1. Li6Sr3Nb2O11 [Pmma]: r2SCAN meta-GGA max. phonon frequency 828 cm^-1, highest LO phonon frequency at Γ 823 cm^-1, mean vibrational frequency 354 cm^-1, Debye temperature θD from the average phonon frequency 679 K, largest gap in the vibrational density of states (VDOS) 23 cm^-1, zero-point vibrational energy 65.8 meV atom⁻¹
2. NaNdS2 [R-3m]: r2SCAN meta-GGA max. phonon frequency 305 cm^-1, highest LO phonon frequency at Γ 305 cm^-1, mean vibrational frequency 170 cm^-1, Debye temperature θD from the average phonon frequency 325 K, largest gap in the vibrational density of states (VDOS) 0 cm^-1, zero-point vibrational energy 31.5 meV atom⁻¹
3. orthorhombic Rb(HF)(H2PO4) [No. 33]: r2SCAN meta-GGA max. phonon frequency 2930 cm^-1, highest LO phonon frequency at Γ 2883 cm^-1, mean vibrational frequency 744 cm^-1, Debye temperature θD from the average phonon frequency 1427 K, largest gap in the vibrational density of states (VDOS) 992 cm^-1, zero-point vibrational energy 138.4 meV atom⁻¹
4. rhombohedral Na4TlIn3O8 [No. 166]: r2SCAN meta-GGA max. phonon frequency 530 cm^-1, highest LO phonon frequency at Γ 530 cm^-1, mean vibrational frequency 281 cm^-1, Debye temperature θD from the average phonon frequency 539 K, largest gap in the vibrational density of states (VDOS) 0 cm^-1, zero-point vibrational energy 52.3 meV atom⁻¹
5. monoclinic Sm3SbO3 [No. 12]: r2SCAN meta-GGA max. phonon frequency 565 cm^-1, highest LO phonon frequency at Γ 564 cm^-1, mean vibrational frequency 229 cm^-1, Debye temperature θD from the average phonon frequency 439 K, largest gap in the vibrational density of states (VDOS) 24 cm^-1, zero-point vibrational energy 42.6 meV atom⁻¹
6. trigonal SrGaIrO6 [No. 149]: r2SCAN meta-GGA (remark: has imaginary modes; may be too low, without LO-TO splitting) max. phonon frequency 742 cm^-1
7. tetragonal BaSrTi2N4 [No. 99]: r2SCAN meta-GGA max. phonon frequency 836 cm^-1, highest LO phonon frequency at Γ 836 cm^-1, mean vibrational frequency 336 cm^-1, Debye temperature θD from the average phonon frequency 645 K, largest gap in the vibrational density of states (VDOS) 23 cm^-1, zero-point vibrational energy 62.5 meV atom⁻¹
8. HfTiS4 [C2/m]: r²SCAN+rVV10 max. phonon frequency 368 cm^-1, highest LO phonon frequency at Γ 363 cm^-1, mean vibrational frequency 222 cm^-1, Debye temperature θD from the average phonon frequency 426 K, largest gap in the vibrational density of states (VDOS) 0 cm^-1, zero-point vibrational energy 41.3 meV atom⁻¹
9. C4H14F5InN2 [Ibam]: r²SCAN+rVV10 max. phonon frequency 3495 cm^-1, highest LO phonon frequency at Γ 3495 cm^-1
10. Al2VCl8 [C2/c]: r²SCAN+U+rVV10 max. phonon frequency 574 cm^-1, highest LO phonon frequency at Γ 574 cm^-1, mean vibrational frequency 218 cm^-1, Debye temperature θD from the average phonon frequency 417 K, largest gap in the vibrational density of states (VDOS) 91 cm^-1, zero-point vibrational energy 40.5 meV atom⁻¹
11. AgScS2 [C2/m]: r2SCAN meta-GGA max. phonon frequency 395 cm^-1, highest LO phonon frequency at Γ 394 cm^-1, mean vibrational frequency 189 cm^-1, Debye temperature θD from the average phonon frequency 362 K, largest gap in the vibrational density of states (VDOS) 0 cm^-1, zero-point vibrational energy 35.1 meV atom⁻¹
12. Mg(HSeO3)2 [P21/c]: r2SCAN meta-GGA max. phonon frequency 3046 cm^-1, highest LO phonon frequency at Γ 3046 cm^-1, mean vibrational frequency 603 cm^-1, Debye temperature θD from the average phonon frequency 1157 K, largest gap in the vibrational density of states (VDOS) 1571 cm^-1, zero-point vibrational energy 112.1 meV atom⁻¹
13. V2CAs MAX phase: r2SCAN meta-GGA max. phonon frequency 642 cm^-1, mean vibrational frequency 324 cm^-1, Debye temperature θD from the average phonon frequency 622 K, largest gap in the vibrational density of states (VDOS) 187 cm^-1, zero-point vibrational energy 60.3 meV atom⁻¹, specific heat capacity at constant volume cV (T = 298 K) 0.424 J/g·K; vs lab value: Debye temperature = 444 K (211 MAX phase, calorimetric)
14. rhombohedral BaNi(SeO4)2 [No. 148]: r²SCAN+U max. phonon frequency 913 cm^-1, highest LO phonon frequency at Γ 904 cm^-1, mean vibrational frequency 381 cm^-1, Debye temperature θD from the average phonon frequency 730 K, largest gap in the vibrational density of states (VDOS) 338 cm^-1, zero-point vibrational energy 70.8 meV atom⁻¹
15. triclinic BaBi6O4(PO4)4 [No. 2]: r2SCAN meta-GGA max. phonon frequency 1114 cm^-1, highest LO phonon frequency at Γ 1113 cm^-1, mean vibrational frequency 398 cm^-1, Debye temperature θD from the average phonon frequency 763 K, largest gap in the vibrational density of states (VDOS) 319 cm^-1, zero-point vibrational energy 74.0 meV atom⁻¹
16. Ba2(BO3)Br [P-3m1]: r2SCAN meta-GGA max. phonon frequency 1280 cm^-1, highest LO phonon frequency at Γ 1278 cm^-1, mean vibrational frequency 351 cm^-1, Debye temperature θD from the average phonon frequency 674 K, largest gap in the vibrational density of states (VDOS) 274 cm^-1, zero-point vibrational energy 65.3 meV atom⁻¹
17. trigonal Mg2Al2Se4S [No. 164]: r²SCAN+rVV10 max. phonon frequency 488 cm^-1, highest LO phonon frequency at Γ 488 cm^-1, mean vibrational frequency 207 cm^-1, Debye temperature θD from the average phonon frequency 397 K, largest gap in the vibrational density of states (VDOS) 51 cm^-1, zero-point vibrational energy 38.5 meV atom⁻¹
18. orthorhombic VOBr [No. 59]: r²SCAN+U+rVV10 max. phonon frequency 710 cm^-1, highest LO phonon frequency at Γ 688 cm^-1, mean vibrational frequency 279 cm^-1, Debye temperature θD from the average phonon frequency 536 K, largest gap in the vibrational density of states (VDOS) 0 cm^-1, zero-point vibrational energy 52.0 meV atom⁻¹
19. K2TiHF7 [P21/m]: r2SCAN meta-GGA max. phonon frequency 3312 cm^-1, highest LO phonon frequency at Γ 3304 cm^-1
20. hexagonal MoN2 [No. 194]: r2SCAN meta-GGA max. phonon frequency 1124 cm^-1, mean vibrational frequency 547 cm^-1, Debye temperature θD from the average phonon frequency 1050 K, largest gap in the vibrational density of states (VDOS) 237 cm^-1, zero-point vibrational energy 101.8 meV atom⁻¹, specific heat capacity at constant volume cV (T = 298 K) 0.356 J/g·K
21. monoclinic Cd2P3I [No. 15]: r2SCAN meta-GGA max. phonon frequency 463 cm^-1, mean vibrational frequency 194 cm^-1, Debye temperature θD from the average phonon frequency 372 K, largest gap in the vibrational density of states (VDOS) 78 cm^-1, zero-point vibrational energy 36.0 meV atom⁻¹, specific heat capacity at constant volume cV (T = 298 K) 0.304 J/g·K
22. monoclinic AgMgP2O7 [No. 5]: r2SCAN meta-GGA max. phonon frequency 1228 cm^-1, highest LO phonon frequency at Γ 1217 cm^-1, mean vibrational frequency 481 cm^-1, Debye temperature θD from the average phonon frequency 923 K, largest gap in the vibrational density of states (VDOS) 185 cm^-1, zero-point vibrational energy 89.4 meV atom⁻¹
23. Ba6Te5S [C2/m]: r²SCAN+rVV10 max. phonon frequency 175 cm^-1, highest LO phonon frequency at Γ 175 cm^-1, mean vibrational frequency 88 cm^-1, Debye temperature θD from the average phonon frequency 170 K, largest gap in the vibrational density of states (VDOS) 7 cm^-1, zero-point vibrational energy 16.4 meV atom⁻¹
24. strontianite (SrCO3): r2SCAN meta-GGA max. phonon frequency 1568 cm^-1, highest LO phonon frequency at Γ 1568 cm^-1, mean vibrational frequency 525 cm^-1, Debye temperature θD from the average phonon frequency 1007 K, largest gap in the vibrational density of states (VDOS) 391 cm^-1, zero-point vibrational energy 97.6 meV atom⁻¹
25. BaAl2Te2Se2 [Cccm]: r²SCAN+rVV10 max. phonon frequency 410 cm^-1, mean vibrational frequency 162 cm^-1, Debye temperature θD from the average phonon frequency 311 K, largest gap in the vibrational density of states (VDOS) 70 cm^-1, zero-point vibrational energy 30.2 meV atom⁻¹, specific heat capacity at constant volume cV (T = 298 K) 0.269 J/g·K
26. trigonal AgZnRhF6 [No. 163]: r2SCAN meta-GGA max. phonon frequency 551 cm^-1, mean vibrational frequency 262 cm^-1, Debye temperature θD from the average phonon frequency 503 K, largest gap in the vibrational density of states (VDOS) 63 cm^-1, zero-point vibrational energy 48.7 meV atom⁻¹, specific heat capacity at constant volume cV (T = 298 K) 0.490 J/g·K
27. hexagonal NbSi2: r2SCAN meta-GGA max. phonon frequency 408 cm^-1, mean vibrational frequency 272 cm^-1, Debye temperature θD from the average phonon frequency 522 K, largest gap in the vibrational density of states (VDOS) 0 cm^-1, zero-point vibrational energy 50.6 meV atom⁻¹, specific heat capacity at constant volume cV (T = 298 K) 0.432 J/g·K; vs lab value: Debye temperature = 579 K (calorimetric, low-temperature specific heat)
28. Rb2CN2 [C2/m]: r2SCAN meta-GGA max. phonon frequency 2077 cm^-1, highest LO phonon frequency at Γ 2077 cm^-1, mean vibrational frequency 394 cm^-1, Debye temperature θD from the average phonon frequency 756 K, largest gap in the vibrational density of states (VDOS) 715 cm^-1, zero-point vibrational energy 73.3 meV atom⁻¹
29. HfZrO4 [P-4m2]: r2SCAN meta-GGA max. phonon frequency 735 cm^-1, highest LO phonon frequency at Γ 735 cm^-1, mean vibrational frequency 363 cm^-1, Debye temperature θD from the average phonon frequency 696 K, largest gap in the vibrational density of states (VDOS) 0 cm^-1, zero-point vibrational energy 67.4 meV atom⁻¹
30. orthorhombic PbTi2O5 [No. 59]: r2SCAN meta-GGA max. phonon frequency 950 cm^-1, highest LO phonon frequency at Γ 950 cm^-1, mean vibrational frequency 350 cm^-1, Debye temperature θD from the average phonon frequency 672 K, largest gap in the vibrational density of states (VDOS) 84 cm^-1, zero-point vibrational energy 65.1 meV atom⁻¹
31. monoclinic Ba2P7Cl [No. 11]: r²SCAN+rVV10 max. phonon frequency 486 cm^-1, highest LO phonon frequency at Γ 485 cm^-1, mean vibrational frequency 226 cm^-1, Debye temperature θD from the average phonon frequency 433 K, largest gap in the vibrational density of states (VDOS) 54 cm^-1, zero-point vibrational energy 42.0 meV atom⁻¹
32. monoclinic GeAs [No. 12]: r²SCAN+rVV10 max. phonon frequency 310 cm^-1, mean vibrational frequency 179 cm^-1, Debye temperature θD from the average phonon frequency 343 K, largest gap in the vibrational density of states (VDOS) 13 cm^-1, zero-point vibrational energy 33.3 meV atom⁻¹, specific heat capacity at constant volume cV (T = 298 K) 0.314 J/g·K